Calculated properties

- densified amorphous SiO2, one NO molecule, at one cell's bottleneck, in a ring of 9 Si and 9 O atoms, centred 2.04 Å from the nearest atom of the undisturbed glass, closest contact N to O 2.23 Å, at the transition state: r2SCAN+rVV10 (remark: the glass is a bond-switching model; the search can miss sites where the gas takes an electron or reacts) sum of the net Bader charges of the molecule's atoms -0.09 e, ratio of the molecule's spin magnetic moment to its gas-phase value 0.97, guest molecule bond length 1.171 Å, Δr_max of the host atoms 0.41 Å, distortion energy of the glass matrix 0.61 eV